Task: estimate the DFT (PBEsol) result for hafnium-doped rocksalt Zn0.67Mg0.33O, dopant site fraction 4.17%, compensating cation-vacancy site fraction 4.17% (zero external stress, random alloy modelled by one Zn28Mg16Hf2O48 SQS) (remark: the same calculation in HSE06 missed its lab check).
Answer: calculated VBM–CBM gap (counting any defect levels) 1.82 eV

Task: estimate the ωB97M-V/C-PCM//B3LYP-D4 result for Si–Si bond scission by OH⁻ in water for the silicon model cluster Si(OH)3–SiF3 (microsolvated by 3 extra waters, 1 mol/L etchant, associative route, not the most favorable path found) (remark: this method missed its lab check).
Answer: effective activation Gibbs energy at 25 °C (maximum rise above the lowest preceding minimum, reactants included) 78.9 kJ/mol

Task: estimate the r2SCAN meta-GGA result for Al-doped InSb (F-43m, 4.5×10²⁰ cm⁻³, 3.12% of In sites substituted) (periodic neutral dopants, pristine r2SCAN+rVV10 cell) (remark: not checked against measurements).
Answer: average linear lattice strain if the cell were allowed to relax -0.184 %, relative change in lattice parameter per unit dopant concentration -4.09 Å³ and calculated lattice-strain contribution to the doping-induced band gap change 0.034 eV

Q: What does HSE06 on r2SCAN geometries give for an H atom (neighbours Ga at 1.67 Å (which has 3 O), Ga at 1.68 Å (3 O); nearest O at 2.65 and 2.77 Å) at an O vacancy holding two H (charge 0; as two H on metals; the missing O was bonded to 2 Ga and 1 Zn; nearest metals Ga at 1.8 Å, Ga at 1.9 Å, Zn at 2.5 Å, Ga at 2.6 Å and Zn at 3.2 Å) in amorphous In-Ga-Zn oxide (In:Ga:Zn = 1:3:6) (remark: such values missed their lab check, which had only other elements; a learned potential made the glass)?
A: The C_Q(²H) is 0.088 MHz and the quadrupole asymmetry parameter η is 0.25.

Q: What does r2SCAN+rVV10 give for Pca2₁ Hf0.5Zr0.5O2 with Si on 3.12% and Ce on 3.12% of the cation sites (at zero stress, single quasirandom Hf15Zr15SiCeO64 supercell without domain walls, tensor axes: 1 long axis, 3 along P (P = 0 in fluorite))?
A: The e33 (clamped-ion) is 0.59 C m⁻², the internal-strain part of the piezoelectric stress constant e33 is -1.96 C m⁻² and the clamped-ion elastic stiffness C33 is 430 GPa.

Q: What does r2SCAN meta-GGA give for iron hopping between interstitial positions in rhodium silicide (RhSi) (#62) (lattice parameters b < a < c)?
A: The net Bader charge of the Fe atom in the transition state is 0.27 e, the Fe magnetic moment at the saddle point is 2.67 Bohr magnetons, the transition-state relaxation volume is 15.6 Å³, the nearest iron-silicon distance at the transition state is 2.24 Å and the nearest iron-rhodium distance at the transition state is 2.40 Å.

Q: What does PBE0-D3(BJ)/SMD//B3LYP-D4 give for the aqueous cleavage of the Si-O bond of Si(CH3)2(OH)-OSiH3 (a cluster model of a low-k organosilicate) by HF with H3PO4 (3 further explicit waters, etchant at 1 mol/L, its parts already together, associative path) (remark: this method missed its lab check)?
A: The effective activation Gibbs energy at 25 °C (maximum rise above the lowest preceding minimum, reactants included) is 71.5 kJ/mol and the log10 of the reaction rate per bond in 1/s from the Eyring equation at 25 °C with the preassociated etchant complex at 1 M is 0.3.

Q: What does r2SCAN+rVV10 with HSE06 band edges give for a scandium atom occupying an aluminum lattice site (ScAl) in gallium aluminum antimonide (GaAlSb2) (#115) (ordered alloy, elemental reference states for all atomic chemical potentials) (remark: not checked against measurements)?
A: The formation energy for EF in the middle of the band gap is -0.17 eV and the lowest-formation-energy charge state at midgap is 0.00 e.

Q: What does ωB97M-V/SMD//B3LYP-D4 give for H3PO4-assisted hydrolysis of the Si–O bond at SiF2-O in ring SiF2O(SiH2O), a cluster model of strained SiO2, in aqueous solution (plus 3 explicit H2O, etchant conc. 1 M, proceeding associatively) (remark: this method missed its lab check; in ωB97M-V/SMD it lies below a neighboring minimum, so is no barrier from that side)?
A: The G_rel of the second TS (Si–O bond rupture with 2 H transfers, 25 °C, isolated reactants = 0) is -27.8 kJ/mol.

Q: What does HSE06 on r2SCAN geometries give for an O atom (bonded to 3 In; 3.38 Å from the defect) at an O vacancy (charge +2; the missing O was bonded to 3 In; nearest metals In at 2.4 Å, In at 2.6 Å, In at 2.8 Å, In at 2.8 Å and Ga at 2.9 Å) in a-InGaO (In:Ga = 3:1) (remark: such values missed their lab check; a learned potential made the glass)?
A: The ¹⁷O quadrupole coupling C_Q (eQV_zz/h) is 4.99 MHz.

Q: What does HSE06 on r2SCAN geometries give for a Zn atom (bonded to 4 O; 3.86 Å from the defect) at an O vacancy (charge 0; the missing O was bonded to 2 In and 1 Zn; nearest metals Zn at 1.2 Å, In at 1.9 Å, In at 2.1 Å, Zn at 3.2 Å and Zn at 3.4 Å) in amorphous In-Zn oxide (In:Zn = 1:3) (remark: such values missed their lab check; a learned potential made the glass)?
A: The ⁶⁷Zn NMR quadrupolar coupling parameter C_Q is -22.4 MHz.

Task: estimate the TASK result for the oxygen vacancy with added OH near the interface of Si4O5N2 on silicon(001) (0.3 Å into the a-Si4O5N2 from interface 1) (remark: one site in one model; shallow levels aren't counted; a lower structure may be missing; its depth differs with its charge).
Answer: preferred charge state for a Fermi level at the Si valence-band edge 0.00 e and thermodynamically stable charge state for EF at the Si CBM -1 e

Q: What does DFT (PBEsol) give for Nb randomly substituted for Rh in Rh (#225) (concentration of 12.0 per 100 host sites)?
A: The N(EF) is 1.1 states/(eV atom).

Task: estimate the r2SCAN+rVV10 result for an isolated slab with 6 metal-atom layers built from bulk P21/c Hf0.5Zr0.5O2 in the (001) orientation (Hf–Zr plane-alternated film, 2×1 periodicity, bare, 2 In_Hf and 1 V_O per cell of area 53 Å², dopants in the surface cation layer on the lower-vacuum-level side of the undoped film) (remark: this method missed its lab check).
Answer: In segregation energy relative to the film center, negative when favorable -0.834 eV per In

Task: estimate the r2SCAN meta-GGA result for Tc on Ga's site in cubic GaP (in its lowest form at each charge) (remark: not checked against measurements).
Answer: (0/-) level relative to the valence band maximum 1.51 eV, pressure coefficient of ε(0/-1) − EV 0 meV/GPa and ∂(E_CBM − ε(0/-1))/∂P -19 meV/GPa

Task: estimate the r2SCAN meta-GGA result for a cadmium atom occupying a zirconium lattice site (CdZr) in zirconium nitride (ZrN) (#225).
Answer: Bader charge on Cd 1.06 e, Cd site moment, m(Cd) 0 Bohr magnetons, trace of the relaxation volume tensor 2.5 Å³ and minimum Cd-N distance 2.36 Å

Q: What does r2SCAN meta-GGA give for the hafnium-carbon pair (HfGa–CO) in beta-Ga2O3 (net charge -1, Ga and O sites with Ga–O bond lengths of 1.94–2.08 Å (×6) and 1.87–2.08 Å (×4) respectively)?
A: The O Bader charge (one atom, 2.2 Å from the defect center) is -1.31 e, the Ga Bader charge (one atom, 2.3 Å from the defect center) is 1.81 e, the O Bader charge (one atom, 2.3 Å from the defect center) is -1.34 e, the Ga Bader charge (one atom, 2.4 Å from the defect center) is 1.76 e, the O Bader charge (one atom, 2.4 Å from the defect center) is -1.32 e and the O Bader charge (one atom, 2.5 Å from the defect center) is -1.33 e.

Q: What does r2SCAN+rVV10 give for isolated Hf atom on substrate-free 1H-WSe2 single layer with two side-by-side through-thickness Se divacancies (remark: this method missed its lab check; at its deepest site the atom has taken the place of one W, which it pushed off)?
A: The binding strength at the deepest site, measured from the isolated atom (positive if bound) is 6.58 eV, the relative energy of the deepest site (zero: Hf atom in its bulk) is 0.10 eV and the most favorable site energy, adatom on the perfect sheet as reference is -4.81 eV.

Q: What does RPBE on r2SCAN geometries give for lithium hopping between interstitial positions in tantalum carbide (Ta2C) (#164) (remark: not checked against measurements)?
A: The barrier to migration parallel to the (001) plane is 2.54 eV, the upper bound on the migration barrier for three-dimensional diffusion is 3.45 eV and the dissolution energy of Li at the rate-limiting saddle point (reference: bulk lithium) is 6.11 eV.

Task: estimate the DFT (PBEsol) result for oxygen in an interstitial position (O_i) in nickel silicide (NiSi) (#62) (displacing one Ni atom from its lattice site) (remark: not checked against measurements).
Answer: E_f − E_f,min for O sites, Ni-rich limit bounded by zero native defect formation energy 0.25 eV, E_f − E_f,min for O sites, Si-rich limit bounded by zero native defect formation energy 2.01 eV and formation energy relative to the most stable O site, at the midpoint of the chemical potential range 0.98 eV

Task: estimate the r2SCAN meta-GGA result for the 14 O atoms (those within 4 Å of the defect) at an O vacancy (charge +2; the missing O was bonded to 2 In and 2 Ga; nearest metals Ga at 2.0 Å, Ga at 2.1 Å, In at 2.4 Å, In at 2.5 Å and Ga at 3.2 Å) in a-InGaO (In:Ga = 1:1) (remark: not checked against measurements; a learned potential made the glass; without the cell's charged background, about 0.2 eV higher per unit of positive charge).
Answer: initial-state ⟨EB(defect) − EB(no defect)⟩ for the O 1s level of the same atoms 0.23 eV

Task: estimate the LC-ωPBE result for near-interface trivalent silicon (two Si back bonds, one O back bond), Hf0.5Zr0.5O2/SiO2 bilayer on Si(001) (0.5 Å into the Si from interface 4, the lower (001) face of Si against SiO2, total charge 0, reaction: Si• + H2 → Si-H + H) (remark: one path at one site in one model; the same calculation in HSE06 missed its lab check).
Answer: ΔE(∞), reactants and products each at infinite separation 0.79 eV

Q: What does LAK on r2SCAN geometries give for an O atom (bonded to 2 Ga and 1 Zn at 1.87 to 2.00 Å) in a-GaZnO (Ga:Zn = 2:1) (pristine, quenched model 8) (remark: such values missed their lab check; a learned potential made the glass)?
A: The ¹⁷O quadrupole coupling C_Q (eQV_zz/h) is 2.50 MHz.

Task: estimate the ωB97M-V/C-PCM//B3LYP-D4 result for Ge-F bond cleavage in Ge(OH)3-F by HF in the presence of H3O⁺ in water (explicit solvation by 3 extra waters, 1 molar etchant in preassociated form, associative channel, distinct from the lowest channel identified) (remark: this method missed its lab check).
Answer: effective activation Gibbs energy at 25 °C (maximum rise above the lowest preceding minimum, reactants included) 42.2 kJ/mol

Task: estimate the G0W0@ωB97X-D3(BJ)//ωB97X-D3(BJ) result for gaseous GaH(NMe3) (name: hydrido(trimethylamine)gallium) (remark: not checked against measurements).
Answer: ionization energy of occupied level 2, counted from the highest, degenerate levels grouped 9.8 eV, ionization energy of occupied level 3, counted from the highest, degenerate levels grouped 12.5 eV, ionization energy of occupied level 4, counted from the highest, degenerate levels grouped 13.6 eV, ionization energy of occupied level 5, counted from the highest, degenerate levels grouped 13.9 eV, ionization energy of occupied level 6, counted from the highest, degenerate levels grouped 14.7 eV and ionization energy of occupied level 7, counted from the highest, degenerate levels grouped 16.6 eV

Q: What does HSE06 hybrid DFT give for the F-decorated V_O near the interface between the (100) face of orthorhombic Hf0.5Zr0.5O2 and amorphous SiO2 (in o-Hf0.5Zr0.5O2, 5.9 Å away from interface 1) (remark: one site in one model; this method missed its lab check)?
A: The isotropic 91Zr hyperfine parameter at the most spin-polarized atom in charge state 0 is 41.9 MHz.

Q: What does r2SCAN with semicore states give for a Zn atom (bonded to 4 O at 1.91 to 2.05 Å) in a-InZnO (In:Zn = 2:1) (pristine, quenched model 7) (remark: such values missed their lab check; a learned potential made the glass)?
A: The ⁶⁷Zn NMR quadrupolar coupling parameter C_Q is -14.2 MHz.

Q: What does r2SCAN meta-GGA give for Ge dissolved in molybdenum nitride (MoN) (#62) (element-rich limits at μi = μi(pure element) or where a vacancy formation energy reaches zero, other compounds neglected) (remark: this method missed its lab check; the perfect host can distort, which makes this less sure; this route is in doubt)?
A: The activation energy for Mo-vacancy-mediated diffusion at equilibrium under Mo-rich conditions, referenced to the most stable site is 2.71 eV and the equilibrium activation energy Q for diffusion via Mo vacancies in the N-rich limit, measured from its lowest-energy site is 1.69 eV.

Task: estimate the harmonic transition-state theory on RPBE//rev-vdW-DF2 result for chlorine transfer to the surface (AlCl3* → AlCl2* + Cl*) on θ-CuAl2(001) with Al termination and an initial I adatom density of 6.8 nm⁻² (supercell area of 1.46 nm²) (remark: the surface itself rearranges; the saddle has no imaginary mode on a rigid slab; the layer rearranges into a higher form than its reference, and a lower one may exist; may be too fast, as any rise to the separated fragments isn't counted).
Answer: lg(k_fwd/s⁻¹) at 200 °C -8.6, lg(k_fwd/s⁻¹) at 300 °C -5.1 and lg(k_fwd/s⁻¹) at 400 °C -2.6

Task: estimate the HSE06 on r2SCAN geometries result for the recoil ejection of F from the surface of rearranged form of fluorinated wurtzite ZnO(10-10), with F (kick along the outward normal to the F atom, which has 3 F-Zn bonds to the surface and lies 1.93 Å below the highest atom, 1.34 nm² cell at 0 K) (remark: not checked against measurements).
Answer: unrelaxed removal energy of neutral F (all atoms fixed) 6.08 eV

Task: estimate the r2SCAN+rVV10 result for non-polar orthorhombic (Pbcn) HfO2 with Y on 9.38% of the cation sites and V on 9.38% of the cation sites (stress-free, one quasi-random Hf26Y3V3O64 cell).
Answer: average QTAIM atomic charge of Y 2.26 e, average QTAIM atomic charge of Hf 2.73 e, average QTAIM atomic charge of V 2.39 e and average QTAIM atomic charge of O -1.33 e

Q: What does PBEsol ΔSCF on r2SCAN+rVV10 geometries give for a Hf atom (in Cl3Hf; bonded to 3 Cl, and to 3 O of the surface) of the adsorbed product of the step HfCl4 → HfCl3* + Cl* on bare α-quartz SiO2(0001), closed by siloxane bridges (coverage 0.70 × 10¹⁴ cm⁻²) (remark: not checked against measurements; the product may have lower forms; less sure for a transition metal in a compound)?
A: The hafnium 4f7/2 core-electron binding energy shift (ΔCEBE) from Hf bonded to 4 Cl in gaseous HfCl4 is -1.25 eV.